Computed values

* hexagonal BeO (10-10)/orthorhombic BaSiO3 (001): r2SCAN+rVV10 work of separation W_sep 1.53 J/m2, minimum interfacial distance 1.64 Å, interface dipole Δ 1.92 eV
* hexagonal CdSe (10-10)/tetragonal HgI2 (001): r2SCAN+rVV10 work of separation W_sep 0.217 J/m2, minimum interfacial distance 3.68 Å, interface dipole Δ 0.122 eV
* Pnma Ba3GeO(010) on R-3m CaCN2(01-12): r2SCAN+rVV10 work of separation W_sep 0.561 J/m2, minimum interfacial distance 2.22 Å, interface dipole Δ -0.0696 eV
* cubic LiBr (100)/cubic CsBr (100): r2SCAN+rVV10 work of separation W_sep 0.109 J/m2, minimum interfacial distance 3.75 Å, interface dipole Δ 0.113 eV
* bcc W (110)/rhombohedral Ni3Se2 (10-11), fit 2: r2SCAN+rVV10 work of separation W_sep 2.95 J/m2, minimum interfacial distance 2.45 Å, work function difference (film minus the substrate) 0.211 eV
* fluorite-type NiSi2 (111)/cubic BAs (110): r2SCAN+rVV10 (remark: this method failed a lab check: work of separation) work of separation W_sep 1.69 J/m2
* cubic CaO (100)/monoclinic Y2Si2O7 (110): r2SCAN+rVV10 work of separation W_sep 1.21 J/m2, minimum interfacial distance 2.29 Å, interface dipole Δ -1.39 eV
* TiO2 (110) [P4_2/mnm]/tetragonal MgH2 (110): r2SCAN+rVV10 work of separation W_sep 1.64 J/m2, minimum interfacial distance 1.96 Å, interface dipole Δ 0.104 eV
* body-centered tetragonal In (101)/tetragonal NbO2 (100): r2SCAN+rVV10 (remark: this method failed a lab check: work of separation) work of separation W_sep 0.592 J/m2
* rhombohedral Bi2Se3 (0001)/rhombohedral Bi2Te2S (0001): r2SCAN+rVV10 work of separation W_sep 0.304 J/m2, minimum interfacial distance 3.75 Å, interface dipole Δ 0.185 eV
* α2-Ti3Al (0001)/cubic BAs (111)B, fit 2: r2SCAN+rVV10 (remark: this method failed a lab check: work of separation) work of separation W_sep 3.51 J/m2
* Fm-3m TaN(100) on P63mc GaN(10-10): r2SCAN+rVV10 (remark: this method failed a lab check: work of separation) work of separation W_sep 2.36 J/m2
* cubic KTaO3 (110)/cubic HfO2 (110): r2SCAN+rVV10 work of separation W_sep 1.94 J/m2, minimum interfacial distance 1.91 Å, interface dipole Δ 0.408 eV
* D022 NbGa3 (001)/cubic CaO (100): r2SCAN+rVV10 (remark: this method failed a lab check: work of separation) work of separation W_sep 0.696 J/m2
* cubic GaAs (111)B/SnSe (100) [Pnma]: r2SCAN+rVV10 work of separation W_sep 0.554 J/m2, minimum interfacial distance 2.34 Å, interface dipole Δ 0.605 eV
* cubic ScAl3 (100)/tetragonal SnF4 (001): r2SCAN+rVV10 (remark: this method failed a lab check: work of separation) work of separation W_sep 1.48 J/m2
* trigonal Ta2C (0001)/bcc Ta (111): r2SCAN+rVV10 work of separation W_sep 4.56 J/m2, minimum interfacial distance 2.59 Å, work function difference (film minus the substrate) 1.11 eV
* hexagonal Ti (10-11)/cubic CdS (110): r2SCAN+rVV10 (remark: this method failed a lab check: work of separation) work of separation W_sep 2.69 J/m2
* hexagonal BN (0001)/rhombohedral RbNdS2 (0001): r2SCAN+rVV10 work of separation W_sep 0.182 J/m2, minimum interfacial distance 3.48 Å, interface dipole Δ 0.194 eV
* cubic NaF (100)/monoclinic Zn3Mo2O9 (10-2): r2SCAN+rVV10 work of separation W_sep 0.360 J/m2, minimum interfacial distance 1.97 Å, interface dipole Δ -0.883 eV
* cubic NaF (100)/rhombohedral Ca2AsI (10-14): r2SCAN+rVV10 work of separation W_sep 0.530 J/m2, minimum interfacial distance 2.33 Å, interface dipole Δ -1.79 eV
* hexagonal La (0001)/hexagonal GaN (0001)B, fit 2: r2SCAN+rVV10 (remark: this method failed a lab check: work of separation) work of separation W_sep 3.53 J/m2
* fcc Cu (111)/rhombohedral Bi (0001): r2SCAN+rVV10 work of separation W_sep 1.22 J/m2, minimum interfacial distance 2.62 Å, work function difference (film minus the substrate) 0.841 eV
* Fm-3m Ag(100) on Pnma SrZrO3(010): r2SCAN+rVV10 (remark: this method failed a lab check: work of separation) work of separation W_sep 1.08 J/m2